DFT results

At the DFT (PBEsol) level, the (110) surface of TiPd4 in I4/m (13.1 Å film) shows a surface energy γ of 1.99 J/m2.